Computed values

α-cristobalite SiO₂(101) slab bearing 4.9 single silanols (≡Si-OH) per square nanometer of surface, those unreacted O-H bonds that were held in place (4 per cell) around the step O-H* + SiMe2(NMe2)2 → O-SiMe2(NMe2)* + HNMe2, simulation cell of 1.6 nm²; finite-field PBEsol (remark: not checked against measurements; each bond is taken as a local mode); total stretching-mode intensity IIR before the reaction step (surface-normal field) 24 km/mol
dimerized 2×1 (100) surface of Si₀.₅Ge₀.₅ with one hydrogen atom chemisorbed on each dimer atom, those unreacted Ge-H bonds that were held in place (3 per cell) around the step Si-H* + HfCl4 → Si-HfCl3* + HCl, simulation cell of 1.2 nm²; finite-field PBEsol (remark: not checked against measurements; one random arrangement of the alloy; each bond is taken as a local mode); total stretching-mode intensity IIR before the reaction step (surface-normal field) 76 km/mol